{"compound": "BaTaNbS6", "space_group": "P3", "method": "r2SCAN+rVV10", "modulus of rigidity (G) [GPa]": 13.3, "modulus of elasticity in tension [GPa]": 35.2, "Poisson's ratio": 0.32, "volumetric mass density [g/cc]": 4.57, "B [GPa]": 28.8, "universal anisotropy index (5G_V/G_R + K_V/K_R − 6)": 4.2}